Computed values

formula & functional & remark & result \\
\hline
crystalline HfTiN2 on amorphous ZrO2 with 4.5 O/nm² between them & r2SCAN meta-GGA & a learned potential made the glass; this method failed its lab check & effective work function of the metal on the dielectric 4.640 eV \\
ZrO$_{2}$ with a largely disordered AlZr overlayer & r2SCAN meta-GGA & a learned potential made the glass; this method failed its lab check & effective work function of the metal on the dielectric 3.700 eV \\
HfSiO$_{4}$ with a PtSr overlayer & r2SCAN meta-GGA & a learned potential made the glass; this method failed a lab check: effective work function on HfO₂ & effective work function of the metal on the dielectric 3.738 eV \\
SiO$_{2}$ with a CuNi overlayer & r2SCAN meta-GGA & a learned potential made the glass & effective work function of the metal on the dielectric 4.179 eV; Φ$_{m}$,vac (separated metal slab) 4.531 eV; work of adhesion W$_{ad}$ for rigid separation 0.467 J/m2 \\
Al$_{2}$O$_{3}$ with a MoTi overlayer & r2SCAN meta-GGA & a learned potential made the glass; this method failed a lab check: effective work function on HfO₂ & effective work function of the metal on the dielectric 3.806 eV \\
crystalline Ru3Nb on amorphous ZrO2 with 4.5 O/nm² between them & r2SCAN meta-GGA & a learned potential made the glass; this method failed its lab check & effective work function of the metal on the dielectric 4.471 eV \\
Al$_{2}$O$_{3}$ with a largely disordered Ta$_{3}$Sr overlayer, with 7 O/nm² at the interface & r2SCAN meta-GGA & a learned potential made the glass; this method failed its lab check & effective work function of the metal on the dielectric 3.078 eV \\
HfO$_{2}$ with a crystalline AuMo overlayer, with 4.5 O/nm² at the interface & r2SCAN meta-GGA & a learned potential made the glass; this method failed its lab check & effective work function of the metal on the dielectric 4.827 eV \\
HfO$_{2}$ with a largely disordered CdCu overlayer & r2SCAN meta-GGA & a learned potential made the glass; this method failed its lab check & effective work function of the metal on the dielectric 3.985 eV \\
HfSiO$_{4}$ with a largely disordered NiZr overlayer, with 2 O/nm² at the interface & r2SCAN meta-GGA & a learned potential made the glass; this method failed its lab check & effective work function of the metal on the dielectric 4.151 eV \\
Al$_{2}$O$_{3}$ with a crystalline MoZrN$_{2}$ overlayer, with 2 O/nm² at the interface & r2SCAN meta-GGA & a learned potential made the glass; this method failed its lab check & effective work function of the metal on the dielectric 4.178 eV \\
Al3Re on amorphous SiO2 & r2SCAN meta-GGA & a learned potential made the glass & effective work function of the metal on the dielectric 3.893 eV; Φ$_{m}$,vac (separated metal slab) 4.113 eV; work of adhesion W$_{ad}$ for rigid separation 0.960 J/m2 \\
Al$_{2}$O$_{3}$ with a largely disordered CaPd overlayer & r2SCAN meta-GGA & a learned potential made the glass; this method failed its lab check & effective work function of the metal on the dielectric 3.332 eV \\
HfO$_{2}$ with a crystalline WZrC$_{2}$ overlayer, with 7 O/nm² at the interface & r2SCAN meta-GGA & a learned potential made the glass; this method failed its lab check & effective work function of the metal on the dielectric 4.014 eV \\
HfO$_{2}$ with a crystalline Ti$_{3}$Ag overlayer, with 2 O/nm² at the interface & r2SCAN meta-GGA & a learned potential made the glass; this method failed its lab check & effective work function of the metal on the dielectric 3.679 eV \\
AlHf on amorphous SiO2 & r2SCAN meta-GGA & a learned potential made the glass & effective work function of the metal on the dielectric 3.932 eV; Φ$_{m}$,vac (separated metal slab) 3.861 eV \\
HfO$_{2}$ with a crystalline Zr$_{3}$MoC$_{4}$ overlayer, with 2 O/nm² at the interface & r2SCAN meta-GGA & a learned potential made the glass; this method failed its lab check & effective work function of the metal on the dielectric 3.631 eV \\
HfSiO$_{4}$ with a largely disordered Zr$_{3}$Cr overlayer, with 7 O/nm² at the interface & r2SCAN meta-GGA & a learned potential made the glass; this method failed its lab check & effective work function of the metal on the dielectric 3.982 eV \\
Os3Pt on amorphous SiO2 & r2SCAN meta-GGA & a learned potential made the glass & effective work function of the metal on the dielectric 4.744 eV; Φ$_{m}$,vac (separated metal slab) 5.037 eV; work of adhesion W$_{ad}$ for rigid separation 0.553 J/m2 \\
Al$_{2}$O$_{3}$ with a crystalline WZrN$_{2}$ overlayer & r2SCAN meta-GGA & a learned potential made the glass; this method failed its lab check & effective work function of the metal on the dielectric 4.375 eV \\
HfO$_{2}$ with a Mo$_{3}$Si overlayer & r2SCAN meta-GGA & a learned potential made the glass; this method failed a lab check: effective work function on HfO₂ & effective work function of the metal on the dielectric 3.862 eV \\
ZrO$_{2}$ with a crystalline TaYN$_{2}$ overlayer, with 7 O/nm² at the interface & r2SCAN meta-GGA & a learned potential made the glass; this method failed its lab check & effective work function of the metal on the dielectric 3.730 eV \\
HfO$_{2}$ with a Nb$_{3}$Be overlayer & r2SCAN meta-GGA & a learned potential made the glass; this method failed a lab check: effective work function on HfO₂ & effective work function of the metal on the dielectric 3.663 eV \\
Al$_{2}$O$_{3}$ with a crystalline Nb$_{3}$Pt overlayer, with 4.5 O/nm² at the interface & r2SCAN meta-GGA & a learned potential made the glass; this method failed its lab check & effective work function of the metal on the dielectric 4.470 eV \\